First-principles data

* alpha-cristobalite SiO2 (101) surface carrying 4.9 × 10¹⁴ single silanols/cm², band of the bend of OH bonded to Si (mixed with the motion of the slab's own bonds; Si-O stretch of OH bonded to Si; the lower in wavenumber of 2 such; 2 modes per cell) at the reacting site before the step O-HfCl3* + O → O-HfOCl2* + Cl (earlier: HfCl4 binds at O-H and loses Cl as HCl), simulation cell of 1.6 nm²: r²SCAN+rVV10 (remark: not checked against measurements; less sure, as it couples to atoms that were held) infrared intensity (per cell, field normal to the surface) 71 km/mol